Computed values

| Formula | Symmetry | Method | Minimum direct band gap (evGW0) [eV] | expt. |
|---|---|---|---|---|
| hexagonal LiF·3H2O | P6_322, No. 182 | evGW0 from r2SCAN | 10.26 | - |
| niningerite (MgS) | - | evGW0 from r2SCAN | 5.93 | - |
| monoclinic B3O4F | P2_1, No. 4 | evGW0 from r2SCAN | 12.80 | - |
| rhombohedral Ba3Cd2O3S2 | R3m, No. 160 | evGW0 from PBE | 3.59 | - |
| orthorhombic Ca2Si | - | evGW0 from PBE | 0.91 | band gap 0.9 eV (298 K) |
| triclinic RbBa2Nb3O10 | P1, No. 1 | evGW0 from r2SCAN | 4.33 | - |
| scheelite-type HfGeO4 | - | evGW0 from PBE | 6.89 | - |
| scheelite-type BaMoO4 | - | evGW0 from r2SCAN | 6.96 | optical gap 4.47 eV (scheelite, powder, ball-milled 30 min at 850 rpm, crystallite size 27 nm, UV-Vis absorption) |
| NaTaN2 | R-3m | evGW0 from PBE | 2.96 | - |
| elpasolite K2LiScF6 | Fm-3m, No. 225 | evGW0 from PBE | 12.43 | - |
| rhombohedral BaSrPI | R3m, No. 160 | evGW0 from r2SCAN | 2.82 | - |
| vacancy-ordered double perovskite Rb2SnBr6 | Fm-3m | evGW0 from PBE | 3.51 | - |
| tetragonal CaMgRhH5 | P4/nmm, No. 129 | evGW0 from PBE | 2.12 | - |
| Cs3PO4 | P21/m | evGW0 from r2SCAN | 6.86 | - |
| triclinic Mg2B2O5 | P-1, No. 2 | evGW0 from r2SCAN | 9.29 | - |
| rhombohedral Zn2GaZr2N5 | R3m, No. 160 | evGW0 from PBE | 3.39 | - |